Simulation summary

Rb2Tl2PdO6 (space group C2/m)
functional: DFT (r2SCAN)
vibrational free energy (50 K): 50 meV/atom
vibrational free energy (100 K): 47 meV/atom
vibrational free energy (200 K): 32 meV/atom
vibrational free energy (298 K): 9 meV/atom
vibrational free energy (600 K): -102 meV/atom
vibrational free energy (1000 K): -307 meV/atom

Hf2Pt2AlSb (space group I-42d)
functional: DFT (r2SCAN)
remark: signs depend on the cell's orientation
piezoelectric strain coefficient (d14): -2.8 pC/N
piezoelectric strain coefficient (d36): -2.2 pC/N

Tl2Cu2SnS4 (space group Ibam)
functional: DFT (r2SCAN)
electronic permittivity: 9.32
refractive index: 3.05
birefringence: 0.103
reflectance below the gap: 0.257
electronic polarisability: 36.3 Å³ per formula unit
highest polar longitudinal frequency: 360 cm-1

Y2Ga3Si (space group Pmm2)
functional: DFT (r2SCAN)
resistivity at 300 K (a): 54 μΩ cm
resistivity at 300 K (b): 27 μΩ cm
resistivity at 300 K (c): 32 μΩ cm

half-Heusler GdNiBi, T = 300 K
functional: DFT (r2SCAN)
frequency below which heat is carried in 100 nm grains (50%): 74 cm-1
frequency below which heat is carried in 100 nm grains (90%): 119 cm-1

Cu6MgO8 (space group Fm-3m)
functional: DFT (r2SCAN)
remark: may be too low, without LO-TO splitting
highest phonon frequency: 620 cm-1

SrPdP (space group P63/mmc)
functional: DFT (r2SCAN)
highest mode slope: 6.8 cm-1/GPa
highest mode Gruneisen parameter: 1.75
least Gruneisen parameter of modes from 50 cm-1: 0.5
bulk modulus: 77 GPa

Cu(IO3)2 (space group P21), at 300 K
functional: DFT (r2SCAN)
median free path (heat carriers): 15 nm
median speed (heat carriers): 2.1 km/s
median lifetime (heat carriers): 7.2 ps